First-principles data

1. NaGeAs (R3m), temperature: 900: a constant relaxation time in r2SCAN with spin-orbit coupling thermopower of the undoped material at 900 K -117 uV/K